When interstitial H in K3InSb2 in Ibam is calculated with the study of a defect in HSE06 (with r²SCAN+rVV10's lattice and size correction), the formation energy of interstitial H⁺ at the valence-band top, from H2 gas, by HSE06 is 0.48 eV.